- Na11Sb3S16 (P1, triclinic): r2SCAN compression modulus 17 GPa
- ZrTi2N (Cmmm, orthorhombic): r2SCAN crystal density 5.51 g cm⁻³, formation energy ΔE_cp relative to the most competing phases -13 meV/atom, cohesion energy 6.07 eV/atom, density of states at the Fermi level 0.37 per eV per atom
- BiCu3Ni4O12 (Im-3): r2SCAN+rVV10 formation energy -1.01 eV/atom
- Ca3GeSe2S2 (Cmc21, orthorhombic): G0W0 with spin-orbit coupling calculated VBM–CBM gap 1.93 eV
- ordered Sn0.0625Ge0.25Si0.6875 (F-43m, cubic): HSE06 calculated VBM–CBM gap 0.80 eV
- KGd3O2NI3 (C2/m, monoclinic): r2SCAN+rVV10 largest atomic magnetic moment 6.83 μB, volume magnetization μ_0M 0.00 T, lowest energy among non-FM spin configurations, referenced to FM -7 meV per magnetic atom
- HfSn4O10 (Pmma, orthorhombic): HSE06 calculated VBM–CBM gap 2.92 eV
- Ir3O7 (P-1, triclinic): r2SCAN compression modulus 183 GPa
- Ca3Pd4Sn13 (Pm-3n): r2SCAN crystal density 7.25 g cm⁻³, formation energy ΔE_cp relative to the most competing phases 41 meV/atom, cohesion energy 3.68 eV/atom, density of states at the Fermi level 0.29 per eV per atom
- Ag2HgSnTeS3 (Cm): G0W0 from r2SCAN (with r2SCAN's spin-orbit coupling added) calculated spin-orbit-corrected G0W0 minimum direct gap 0.55 eV, calculated offset of the smallest direct gap above the band gap in G0W0 with SOC 0.00 eV
- PdAuBi3 (P21/m): r2SCAN mean atomic volume 25.8 Å³/atom
- Cs7AsS2 (Immm): HSE06+D3 total magnetic moment per atom 0.00 Bohr magnetons per atom
- ZnZrSe3 (P-3m1): evGW0 calculated VBM–CBM gap 1.88 eV
- SrPd (Pm-3m, cubic): r2SCAN formation energy -0.54 eV/atom
- Hg9Cd9Zn2Te4S16 (P-4): r2SCAN+rVV10 Debye-averaged speed of sound 1.76 km s⁻¹, fastest elastic wave speed in any crystal direction 3.78 km s⁻¹, minimum sound velocity over all directions 1.16 km s⁻¹, longitudinal acoustic impedance of the polycrystalline aggregate 22.4 MRayl, κ_min (Cahill, 300 K) 0.41 W/(m·K)
- Sr2PtGe3 (Pmm2): r2SCAN with the RPA's correction average vacancy-set energy with RPA correction 1.38 eV